r²SCAN gives H_i in a-In-Ti-O (In:Ti = 5:1) (simulation cell of 155 atoms, sample ID 6) (remark: a learned potential made the glass; the activation energy is too high, to judge by measurements on In-Ga-Zn oxides) a long-range E_m from the lowest-energy site in the +1 charge state of 1.41 eV.

HISS gives H interstitial in amorphous In-Hf-Zn-O (In:Hf:Zn = 3:1:2) (simulation cell of 145 atoms, sample ID 3) (remark: a learned potential made the glass; the activation energy is too high, to judge by measurements on In-Ga-Zn oxides) a long-range E_m from the lowest-energy site in the +1 charge state of 1.38 eV.